Calculated properties

When trigonal Mn2Sb2Te5 (space group P-3m1, no. 164) is calculated with rev-vdW-DF2, the computed band gap is 0.00 eV.
When tetragonal Al2TaTi (space group I4/mmm, no. 139) is calculated with PBEsol, the density of electronic states g(E) within roughly 0.2 eV on either side of the Fermi level is 0.613 states/eV per atom and the mean Fermi velocity ⟨v_F⟩ is 4.355 10⁵ m/s.
When orthorhombic ordered In0.2Ga0.6Al0.2As (space group Imm2, no. 44) is calculated with SevenNet-0 (machine-learned potential), the atomic volume is 24.8 Å³ per atom.
As measured, unstrained AlSb (cubic, F-43m) has an electronic permittivity of 10.2. We ran PBEsol on AlSb (space group F-43m) (+4.5% biaxial strain in the (111) plane, other dimensions held) (remark: doubtful) and found that its average ε_∞ is 13.83.
When Li3Bi (space group P63/mmc) (-2.4% uniaxial strain along [0001]) is calculated with GLLB-SC, the conduction-band effective mass is 0.29 mₑ.
When tetragonal FH2Y (space group P4/mmm, no. 123) (P = 1.5 GPa) is calculated with vdW-DF-C09, the atomic volume is 18.7 Å³ per atom.
When rhombohedral germanium triphosphide (GeP3) (space group R-3m, no. 166) (P = 2 GPa) is calculated with AM05, the density of electronic states g(E) within roughly 0.2 eV on either side of the Fermi level is 0.211 states/eV per atom.
When Ba2BiTaO6 (space group Amm2) is calculated with MACE-MPA-0 (machine-learned potential), the lowest q = 0 optical phonon frequency ν_opt (minus sign if imaginary) is 13.79 cm-1.